DFT results

transition state for N penetration into the Ru(10-10) surface, 10.1 N nm⁻² adsorbed layer with 7 atoms per cell, most weakly bound atom, between its lowest-energy site at depth 0 to 2.15 Å and that at depth 2.15 to 4.3 Å, other atoms of the layer left on the surface by rev-vdW-DF2 (remark: the saddle leads to a state with another adatom moved) -> lower transverse-mode frequency of nitrogen in the rigid-lattice approximation 720 cm⁻¹, N local vibrational mode (LVM) frequency, higher of two normal to the migration path, host frozen 827 cm⁻¹
nitrided Si(001)/SiO2 stack, N atom (bonded to 3 Si at 1.73 to 1.77 Å; 2.8 Å from the defect's centre; 0.3 Å into the amorphous SiO2 from the interface) at a regular Si-Si bond with added S (charge 0; 0.9 Å into the Si from the interface) in a stack by r2SCAN ΔSCF on HSE06 geometries (remark: atoms' shifts narrowly missed their lab check; one small model of the interface) -> ΔEB(N 1s) relative to the same atom in the defect-free system -0.12 eV
a bilayer of GaSe-type GaInSe2 (Se-Ga-In-Se from the bottom) on SnSe2 midway between AbC AccA and AbC BaaB stacking, sites lettered from the bottom, anions in capitals, strained to a common lattice by HSE06-D3(BJ) on r2SCAN+rVV10 geometries (remark: not checked against measurements; sensitive to the layer spacing, which this method didn't relax) -> energy relative to AbC AccA stacking 26.99 meV per unit cell
breaking of the titanium-oxygen (Ti-O) bond of the TiO2 model cluster Ti(OH)3-OTi(OH)3 by ethanedioic acid in water, microsolvated by 3 extra waters, 1 mol/L etchant, metal binds the entering ligand first by ωB97M-V/SMD//B3LYP-D4 (remark: this method missed its lab check; the change with temperature is unreliable; the metal has fewer neighbors than in many solids, so may react far more easily than its film; the metal may hold too few waters; ωB97M-V's barriers on metals are below measured ones; forms with a further bridge, which can be much lower, were left out) -> largest free energy barrier at 80 °C measured from the reactants or any preceding minimum 51.4 kJ mol⁻¹, log10 of the pseudo-first-order Eyring rate constant per bond in s⁻¹ at 80 °C and 1 mol/L etchant 5.3
GaAl3P4 (P-43m), Na on Al's site, an ordered alloy, in the growth that favours it most, with chemical potentials relative to the elements of -0.71 eV for Na and -1.18 eV for Al by r2SCAN with HSE06 band edges (remark: the defect may not keep this charge in a larger cell; not checked against measurements) -> formation energy E_f of the defect with charge +2 for a Fermi level at the top of the valence band 3.56 eV
Hf(NMe2)4 adsorbed on bare 4H-SiC(11-20), molecular adsorbate, areal density 0.93 nm⁻² by HSE06-D3//r2SCAN+rVV10 (remark: the same calculation in r2SCAN+rVV10 missed its lab check; partly dissociated, with a bond stretched by over 18%) -> ΔE_ads (negative means binding) -6.11 eV
rutile germanium dioxide, copper substitutional on germanium, net magnetization 3 μB (q = 0), 2 μB (q = -1) by DD-r2SCAN (remark: from an extrapolated curve; such barriers missed their lab check, and real ones can be far lower) -> Marcus electron-capture barrier, q = 0 1.57 eV, classical h⁺ capture barrier (CCD curve crossing, q_initial = -1) 0.01 eV, hole capture barrier from Marcus theory (initial charge state -1) 0.01 eV
In_5/ML-MoSe2 (ML = monolayer), lowest-energy structure found, unreacted with the surface by DFT-PBEsol (remark: the same calculation in r2SCAN+rVV10 missed its lab check; a larger cell may hold a lower, longer shape) -> energy gain per atom on clustering of isolated adatoms (positive if clustering is favorable) 0.62 eV, E_(N−1) + E1 − EN (adsorbed clusters and isolated adatom) 0.68 eV, mean adsorption energy per atom relative to free atoms (positive = exothermic) 1.83 eV, fragmentation energy into adsorbed clusters of 3 and 2 atoms 1.62 eV
Al diffusion along the coincidence interface of Cu(111) with Al-terminated α-Al2O3(0001), coincidence-site match of 13:4 surface cells, θ = 13.9°, Al2O3 strain -4.2%, -4.2% by DFT-r2SCAN (remark: this method missed its lab check; an idealized interface; the cell's two interfaces act on each other across the thin layer) -> Em of the Al interstitial/interstitialcy along [-101] 1.63 eV, Em of the Al interstitial/interstitialcy along [1-21] 1.63 eV
gas-phase ligand exchange via proton transfer Co(CH2CHCH2)(CO)3 + (CH3)2NNH2 → Co(CH3N(CH3)NH)(CO)3 + CH3CHCH2 by transition-state theory with Eckart tunneling on PW6B95-D3(BJ)//ωB97X-D3(BJ) (remark: the same calculation in ωB97M-V missed its lab check on rates) -> log10 k at 100 °C (high-pressure limit, k in cm³ molecule⁻¹ s⁻¹) -28.8, log10 k at 200 °C (high-pressure limit, k in cm³ molecule⁻¹ s⁻¹) -26.2, log10 k at 300 °C (high-pressure limit, k in cm³ molecule⁻¹ s⁻¹) -24.5, log10 k at 400 °C (high-pressure limit, k in cm³ molecule⁻¹ s⁻¹) -23.2
hafnium nitride (Fm-3m), freestanding 1.13 nm (100) film, 5-monolayer film, J ∥ [001], 300 K by PBEsol on rescaled r2SCAN geometries (remark: not checked against measurements) -> ballistic-limit G/W (chemical potential shift Δμ = -0.2 eV) 13.4 G₀/nm, ballistic-limit G/W (chemical potential shift Δμ = -0.1 eV) 13.6 G₀/nm, ballistic-limit G/W (chemical potential shift Δμ = +0.1 eV) 13.2 G₀/nm, ballistic-limit G/W (chemical potential shift Δμ = +0.2 eV) 13.5 G₀/nm
monoclinic HfO2 (P21/c), Ba on Hf's site next to W on Hf's site, in its lowest form at each charge by DD-r2SCAN (remark: the supercell may bias an open shell's anisotropy; not checked against measurements) -> gradient of formation energy against tensile biaxial strain, (001) plane, charge -2, p-type limit (EF at VBM) -354 meV/%, formation energy strain slope, uniaxial tension ∥ [100], q = -2, EF − E_VBM = 0 -201 meV/%
α-cristobalite SiO2(101) with a single-silanol density of 4.9 nm⁻², reaction O-SiH2(NMe2)* + NH3 → O-SiH2(NH2)* + HNMe2 (co-reactant's ligand exchange; following O-H* + SiH2(NMe2)2 → O-SiH2(NMe2)* + HNMe2; the grafted Si is bonded to one O of the surface), simulation box cross-sectional area: 1.63 nm2 by r2SCAN+rVV10 (remark: not checked against measurements) -> energy change on reactant adsorption (adsorbed minus separated) -0.65 eV, reaction energy from separated reactants to separated products 0.12 eV, reaction energy ΔE at the best site sampled, with reactants and products at infinite separation 0.01 eV, energy of the adsorbed products relative to the separated reactants, prior to desorption -0.35 eV, energy cost of releasing the product molecule from the surface into the gas phase 0.46 eV
amorphous oxide with a metal composition of In:Ga:Zn = 5:1:6, Zn atom (bonded to 4 O; 2.81 Å from the defect) at interstitial H (charge -1; as a hydroxyl; nearest metals In at 2.7 Å, Zn at 2.7 Å, Ga at 2.8 Å, Zn at 2.8 Å and Zn at 3.3 Å) by DFT-r2SCAN (remark: such values missed their lab check; a learned potential made the glass; it may ionize in a larger cell; metals trap two of the electrons, and in HSE06 such forms are almost never as stable as charge +1) -> ⁶⁷Zn C_Q 18.7 MHz, quadrupolar asymmetry parameter ηQ 0.64
fluorinated α-Al2O3(1-102), with 8.2 terminal F and 8.2 bridging F per nm², etch step *AlF + *O + HF(g) + HF(g) → *AlF-F + *O-H + HF(g), where F is shared with Al (HF splitting its H-F bond over AlF and O, with a second HF as the proton's relay), at a site with one Al that starts bonded to O at 1.83, O at 1.85, O at 1.88, O at 1.94, O at 2.00 and F at 1.93 Å, 1.22 nm² cell by r2SCAN+rVV10 (remark: the saddle covers only a later part of the step; the surface is metastable, as it has a lower form) -> Δμ⊥ per cell (initial surface → TS, outward positive) 1.29 e Å
monoclinic zirconia (P21/c), gold substitutional on zirconium, net magnetization 0 μB (q = -1), 1 μB (q = -2) by DFT-HSE06 (remark: the host also self-traps holes; such energies were too low in their lab check) -> vertical emission energy for recombination of a valence band hole with the defect in charge state -2 1.99 eV, vertical absorption energy for exciting a valence band electron to the defect at charge -1 4.65 eV
F solutes at the coherent Σ3 (112) twin, tilt axis [1-10], in bcc W, sitting substitutionally on W positions, solute excess counted as 2.71 solute atoms per nm² by r2SCAN + Landauer transport (remark: this method missed its lab check on pure metals' clean boundaries; may not be converged) -> added area-specific resistance vs. the undoped boundary 0.479 fΩ m², area-normalized resistance 1.47 fΩ m², 1 − T̄ (T̄ = mean electron transmission probability) 55.2 %, areal Landauer conductance 0.3749 ×10¹⁵ S/m²
Sb monomer at an A step (square microfacet) on Cu(111) by transition-state theory on r2SCAN+rVV10 (remark: this method missed its lab check on barriers; only a scale, as the barrier is under 3 kT) -> terrace hopping rate per path at 25 °C 2.2e+11 s⁻¹, terrace hopping rate per path at 100 °C 3.3e+11 s⁻¹, terrace hopping rate per path at 250 °C 5.2e+11 s⁻¹, terrace hopping rate per path at 400 °C 6.8e+11 s⁻¹
copper dialuminide (I4/mcm), randomly distributed substitutional P on Al sites, concentration 4% on the aluminum sublattice, 2.9 per 100 sites overall, frozen ions, orientationally averaged by LDA + Kubo-Greenwood on PBEsol geometries -> residual electrical resistivity 10.5 micro-ohm cm, residual resistivity per unit defect concentration 3.7 μΩ cm per % of sites
AbbA-BccB-CaaC-BccB-stacked 4-layer GaS, stacking written from the bottom layer up, anion sites capitalized by rev-vdW-DF2 with spin-orbit coupling (remark: not checked against measurements) -> ΔV (electrostatic potential averaged over atomic sites, layer 2 − layer 1, counted from the bottom) -8.5 mV, ΔV (electrostatic potential averaged over atomic sites, layer 3 − layer 2, counted from the bottom) -17.1 mV, ΔV (electrostatic potential averaged over atomic sites, layer 4 − layer 3, counted from the bottom) 8.5 mV
Sc-substituted polar orthorhombic Hf0.5Zr0.5O2 with Sc on 12.5% of cation sites and 3.12% of the O sites vacant to compensate it, ε = 0% (biaxial), (001) film, Hf14Zr14Sc4O62 SQS supercell, uniform P reversal along the tetragonal-mediated path by r2SCAN+rVV10 -> V‡ per cation site 33.37 Å^3, calculated VBM–CBM gap (at the transition state) 4.33 eV
BiSbTe3 (P2/m), copper substitutional on antimony, ordered alloy by r2SCAN+rVV10 with HSE06 band edges + a hydrogenic model with r2SCAN's band mass (remark: an unsure finite-size correction; spin-orbit coupling matters here, and is left out; less sure for a partly filled d or f shell; this method missed its lab check) -> (0/−) defect level below the bottom of the conduction band 0.60 eV, (−/2−) defect level above the top of the valence band 0.00 eV, (−/2−) defect level below the bottom of the conduction band 0.60 eV
[Ce(C3H2O4)(OH)(H2O)4]⁺(aq), distorted pentagonal bipyramidal, singlet, ligand bound by 2 carboxyl O; ligand, in any protonation state: malonate by B3LYP-D4/C-PCM with no outer waters -> length of the shortest bond between Ce and a carboxyl O of the ligand 2.245 Å, largest distance from Ce to a coordinated carboxyl O atom 2.250 Å, Ce–OH bond length 2.080 Å, d_min(Ce–OH2) 2.505 Å, greatest cerium–oxygen bond length to an aqua ligand 2.543 Å
rutile tin dioxide, manganese substitutional on tin, charge +1, spin 2, about C2v symmetry, nucleus: Sn with 6 O at 2.05 to 2.11 Å, 3.7 Å from the atom with the most spin, mean of 4 alike by PBEsol on HSE06 geometries (remark: the isotropic part lacks core polarization) -> isotropic component of the tin-119 hyperfine tensor -9.47 MHz, axial component b of the tin-119 hyperfine tensor (A∥ = A_iso + 2b) -0.67 MHz
diffusion of the pair of substitutional Al and a vacancy on Ti sites along the (131) twin boundary in C54 TiSi2, a, b, c in order of increasing length by DFT-r2SCAN (remark: not checked against measurements; a path might leave an antisite behind; a lower path may exist) -> diffusion barrier along [10-1] 3.85 eV, migration energy barrier for the in-plane direction perpendicular to [10-1] 4.39 eV, lowest-direction migration energy relative to bulk -0.02 eV, migration barrier in the easiest direction minus the bulk's, plus the segregation energy -1.70 eV
a regular As-As bond near the interface of Al2O3 on As-terminated GaAs(001), 1.0 Å into the GaAs from interface 1, the upper As-terminated (001) face of GaAs against Al2O3, total charge 0, reaction: As-As + NH3 → As-NH2 + H-As by DFT-HSE06 (remark: one path at one site in one model; not checked against measurements) -> IS energy referenced to the separated reactants, neutral site and gas-phase NH3 -0.55 eV, apparent activation energy relative to the separated neutral site and gas-phase NH3 1.60 eV
H interstitial in amorphous In-Sn-Zn-O (In:Sn:Zn = 4:1:1), 150-atom cell, configuration 4 by DD-PBE0 + transition-state theory with r2SCAN prefactors (remark: a learned potential made the glass; the activation energy is too high, to judge by measurements on In-Ga-Zn oxides) -> Arrhenius Ea of defect diffusivity D, charge +1, 100–400 °C 1.18 eV, log10 of the Arrhenius prefactor of the diffusivity in cm²/s for charge +1 between 100 and 400 °C -1.2
MgZn7Se8 (F-43m), In on Mg's site, an ordered alloy by DFT-HSE06 (remark: this method missed its lab check) -> most positive stable charge state 1 e, lowest stable defect charge state 0.00 e
interstitial H near the interface of HfSiO4 on Si(001), 0.1 Å into the Si from interface 1, the upper (001) face of Si against HfSiO4, bonded to 1 O at charge +1, bonded to 1 Si at charge -1, Fermi level at the VBM of Si, against H2 molecules by HISS (remark: one site in one model; includes a wider rearrangement of the stack; not converged with the cell's size; not checked against measurements) -> E_form(q = +1) -0.86 eV
In-site-doped InGaZnO4 (R3m, Sb/(Sb + In) = 4 at.%, N_Sb = 4.9×10²⁰ cm⁻³), crystal with separate Ga and Zn layers, periodically repeated neutral dopants, lattice parameters fixed at the undoped r2SCAN values by DFT-r2SCAN (remark: not checked against measurements) -> average linear lattice strain if the cell were allowed to relax 0.092 %, relative c-axis expansion expected on cell optimization 0.016 %, strain ⊥ c expected on cell optimisation 0.129 %, dopant-induced linear strain normalized to dopant density 1.87 Å^3, calculated ΔEg from dopant-induced strain only -0.009 eV
gallium arsenide, platinum substitutional on gallium, charge -2, spin 1/2, about Cs symmetry, nucleus: Ga with 4 As at 2.44 to 2.48 Å, 4.02 Å from the atom with the most spin, mean of 2 alike by DFT-HSE06 (remark: the isotropic part lacks core polarization) -> isotropic hf interaction constant a of ⁶⁹Ga 40.7 MHz, anisotropic part (A∥ − a_iso)/2 of the ⁶⁹Ga hyperfine interaction 3.39 MHz
Ca-substituted polar orthorhombic HfO2 with Ca on 6.25% of cation sites and 3.12% of the O sites vacant to compensate it, (111)-oriented film at +2% epitaxial strain, biaxial, one Hf30Ca2O62 special quasirandom structure, uniform switching through the Pbcm phase, oxygen ions passing through the cation planes by DFT (LDA) (remark: the same calculation in r2SCAN+rVV10 missed its lab check; real films switch at far lower fields) -> Ec,int from the path's maximum slope, forward direction 22.0 MV/cm, intrinsic Ec from the steepest slope of the path (backward) 20.3 MV/cm